{"formula": "hexagonal Na₃Tl₃Ga₂N₆", "sg": "P6̄, hexagonal", "xc": "DFT (r2SCAN)", "density [g cm⁻³]": 6.874, "mean NN distance [Å]": 2.058, "unit-cell edge length a [Å]": 7.336, "length of lattice vector c [Å]": 4.694, "Tl-site bond length averaged over the 4 nearest neighbours [Å]": 2.348}
{"formula": "trigonal Sn₂GeSe₆", "sg": "P3̄m1, trigonal", "xc": "r2SCAN+rVV10", "unit-cell edge length a [Å]": 3.756, "length of lattice vector c [Å]": 18.58, "density [g cm⁻³]": 5.732, "mean NN distance [Å]": 2.667}
{"formula": "PbBi2Ta2O9", "sg": "I4/mmm", "xc": "MN15-L", "hole effective mass (harmonic mean over directions) [mₑ]": 0.771, "median energy of optical excitations [eV]": 6.953}
{"formula": "rhombohedral Co₄Ag₃In₃Sn₂", "sg": "R3m, rhombohedral", "xc": "DFT (r2SCAN)", "remark": "not the ground state; doubtful: the cell isn't fully relaxed", "net magnetic moment μ [μB/atom]": 0.35}